Ag2HgSnSe4 [Pmn21], +2% uniaxial strain along [001] by r2SCAN => theoretical E_gap 0.0 eV